DFT results

[r2SCAN+rVV10] SrF2(111), ligand transfer F* + Hacac → acac* + HF, which hands acac to a top Sr atom (originally bonded to 7 F), 1.29 nm² cell: r(O–Sr) for the newly formed bond, product = 2.78 Å